crystal	case	theory	remark	result
amorphous SiO2 after drying, with exposed, strained Si and a free OH coverage of 1.4 per nm²	AsH3 adsorbed, slab cell with a surface area of 1.45 nm²	transition-state theory on r2SCAN+rVV10	not checked against measurements; one patch of a glass that a learned potential made; the slab has a lower form	Arrhenius Ea for molecular desorption at 250 °C 0.28 eV; log10 of the prefactor of molecular desorption in s⁻¹ at 250 °C 15.1; common logarithm of k_des in s⁻¹ for the molecularly adsorbed species leaving intact at 150 °C 11.8; common logarithm of k_des in s⁻¹ for the molecularly adsorbed species leaving intact at 250 °C 12.5; common logarithm of k_des in s⁻¹ for the molecularly adsorbed species leaving intact at 350 °C 12.9; common logarithm of k_des in s⁻¹ for the molecularly adsorbed species leaving intact at 450 °C 13.1
clean (110) surface of tungsten	(benzene)(1,3-cyclohexadiene)ruthenium adsorbed, slab cell with a surface area of 1.13 nm²	transition-state theory on optB88-vdW//r2SCAN+rVV10	not checked against measurements; crowded by its periodic images; the adsorbed molecule has a nearly broken bond	Arrhenius Ea for molecular desorption at 250 °C 4.41 eV; common logarithm of k_des in s⁻¹ for the molecularly adsorbed species leaving intact at 150 °C -32.6; common logarithm of k_des in s⁻¹ for the molecularly adsorbed species leaving intact at 250 °C -22.5; common logarithm of k_des in s⁻¹ for the molecularly adsorbed species leaving intact at 350 °C -15.8; common logarithm of k_des in s⁻¹ for the molecularly adsorbed species leaving intact at 450 °C -10.9
amorphous Si3N4 surface with 4.3 NH2 nm⁻² and 4.3 NH nm⁻²	tricarbonyl(cycloheptatriene)molybdenum adsorbed on a full inhibitor layer of acetylacetone (enol) (bound by Hacac + NH2* → C5H7O2* + NH3; 3.4 per nm²), less one molecule per cell,, slab cell with a surface area of 1.16 nm²	transition-state theory on rev-vdW-DF2//r2SCAN+rVV10	not checked against measurements; one patch of a glass that a learned potential made; the slab has a lower form; with estimated vibrations	Arrhenius Ea for molecular desorption at 250 °C 0.58 eV; common logarithm of k_des in s⁻¹ for the molecularly adsorbed species leaving intact at 150 °C 11.0; common logarithm of k_des in s⁻¹ for the molecularly adsorbed species leaving intact at 250 °C 12.4
a-Al2O3 slab with 7.2 surface OH per nm²	PCl3 adsorbed, slab cell with a surface area of 1.11 nm²	transition-state theory on ωB97M-V//r2SCAN+rVV10	not checked against measurements; includes a surface proton's move; one patch of a glass that a learned potential made; the slab has a lower form	Arrhenius Ea for molecular desorption at 250 °C 0.64 eV; common logarithm of k_des in s⁻¹ for the molecularly adsorbed species leaving intact at 150 °C 9.2; common logarithm of k_des in s⁻¹ for the molecularly adsorbed species leaving intact at 250 °C 10.7; common logarithm of k_des in s⁻¹ for the molecularly adsorbed species leaving intact at 350 °C 11.7; common logarithm of k_des in s⁻¹ for the molecularly adsorbed species leaving intact at 450 °C 12.4
clean (0001) surface of ruthenium	HfCl4 adsorbed on a full inhibitor layer of aniline (bound by aniline → C6H6N* + ½ H2; 1.9 per nm²), slab cell with a surface area of 1.57 nm²	transition-state theory on optB88-vdW//r2SCAN+rVV10	not checked against measurements; with estimated vibrations	Arrhenius Ea for molecular desorption at 250 °C 2.74 eV; common logarithm of k_des in s⁻¹ for the molecularly adsorbed species leaving intact at 150 °C -15.0; common logarithm of k_des in s⁻¹ for the molecularly adsorbed species leaving intact at 250 °C -8.8; common logarithm of k_des in s⁻¹ for the molecularly adsorbed species leaving intact at 350 °C -4.6
a-HfO2 slab with 6.7 surface OH per nm²	(ethylcyclopentadienyl)(pyrrolyl)ruthenium adsorbed, slab cell with a surface area of 1.19 nm²	transition-state theory on HSE06-D3(BJ)//r2SCAN+rVV10	not checked against measurements; one patch of a glass that a learned potential made	Arrhenius Ea for molecular desorption at 250 °C 2.00 eV; common logarithm of k_des in s⁻¹ for the molecularly adsorbed species leaving intact at 150 °C -5.2; common logarithm of k_des in s⁻¹ for the molecularly adsorbed species leaving intact at 250 °C -0.6; common logarithm of k_des in s⁻¹ for the molecularly adsorbed species leaving intact at 350 °C 2.5; common logarithm of k_des in s⁻¹ for the molecularly adsorbed species leaving intact at 450 °C 4.7